Crystal & Symmetry & System & Functional & Remark & Result & experiment \\
\hline
Pt$_{2}$Ni$_{2}$AgRu$_{3}$ & P1 & - & PET-OMat-S (machine-learned potential) & - & average volume per atom 14 Å³ per atom & - \\
ScIn$_{2}$Al$_{2}$N$_{5}$ & R3m & - & PET-OMat-S (machine-learned potential) & without LO-TO splitting & ω$_{max}$(Γ) 737 cm⁻¹ & - \\
Y$_{4}$BiS$_{3}$ & I4/mmm & - & WC & doubtful: it includes the strain energy of another functional's geometry & formation enthalpy -1.7 eV per atom & - \\
Ca2CdO3 & C2/c & - & DFT-PBEsol & - & average volume per atom 13 Å³ per atom & - \\
Y$_{3}$PdNiCuIn$_{3}$ & P-6 & - & SevenNet-0 (machine-learned potential) & - & formation enthalpy -0.6 eV per atom & - \\
TiCo$_{2}$Al & P4/mmm & - & DFT-r2SCAN & doubtful & magnetic moment 0.3 μ_B/atom & TiCo2Al (Fm-3m): saturation moment per atom 0.177 μB (at 4.2 or 5 K) \\
Ba4AgAu2Bi & R-3m & - & DFT-r2SCAN & - & crystal density 7.368 g/cm³; average nearest-neighbor distance ⟨d$_{NN}$⟩ 3.432 Å; a 5.686 Å; c lattice constant 30.43 Å; average nearest-neighbor distance at the 14-coordinate Ba site 3.836 Å & - \\
stannite-type SnHgCu2Te4 & - & -2.4% uniaxial strain parallel to [001] & DFT-r2SCAN & - & a 6.319 Å; c lattice constant 12.07 Å; crystal density 6.593 g/cm³; average nearest-neighbor distance ⟨d$_{NN}$⟩ 2.641 Å; shortest Sn–X distance (X in the first shell) 2.804 Å; maximum distance from Sn to its first-shell neighbors 2.804 Å & unstrained SnHgCu2Te4 (tetragonal, I-42m): a = 6.194 Å, density 6.66 g/cm³ (directly measured, not X-ray) \\